First-principles data

| Crystal | Space group | System | Functional | Remark | PL FWHM (0 K, electron capture, initial charge +2) [eV] |
|---|---|---|---|---|---|
| monoclinic HfO2 | P21/c | Fe on Hf's site, net spin 6 μB at charge +2 and 5 μB at charge +1 | HISS | the same atoms are lower as another defect; the spin is unsure; such values missed their lab check | 0.56 |